First-principles data

We ran WC on a neutral Ga monovacancy in GaAl₃As₃Bi (R3m, #160) (32-atom simulation cell) (remark: doubtful: the moment doesn't fit the electron count, so bands are partly filled on this k-mesh) and found that its net spin moment of the cell is 0.764 μB and its largest spin moment on one atom is 0.141 μB.
We ran LDA on Y at the Sr position in cubic strontium difluoride (1/8 substitution) (remark: doubtful) and found that its net spin moment of the cell is 0.092 μB and its largest spin moment on one atom is 0.002 μB.
We ran PBEsol on a neutral Ge monovacancy (site 7 of 8) in Ge₂Si (P3m1, #156) (48-atom simulation cell) (remark: doubtful) and found that its net spin moment of the cell is 0.222 μB and its largest spin moment on one atom is 0.045 μB.
We ran LDA on In at the Si position (site 4 of 5) in GeSi₅N₈ (Pm, #6) (1/10 substitution) (remark: doubtful: the moment doesn't fit the electron count, so bands are partly filled on this k-mesh) and found that its net spin moment of the cell is 0.665 μB and its largest spin moment on one atom is 0.208 μB.
We ran r2SCAN+rVV10 on In at the Zn position in Al₂Zn₃S₆ (R3, #146) (1/9 substitution) and found that its net spin moment of the cell is 1 μB and its largest spin moment on one atom is 0.270 μB.
We ran PBEsol on a neutral Zn vacancy in wurtzite ZnS (P63mc) (36-atom cell) (remark: doubtful) and found that its net spin moment of the cell is 0.134 μB and its largest spin moment on one atom is 0.021 μB.
When Sb at the Te position in a sheet of InTeI (with 25% antimony) is calculated with PBE (remark: doubtful), the net spin moment of the cell is 0.333 μB and the largest spin moment on one atom is 0.043 μB.
When a neutral native N interstitial in α-trigermanium tetranitride (28-atom simulation cell) is calculated with LDA, the net spin moment of the cell is 1 μB and the largest spin moment on one atom is 0.332 μB.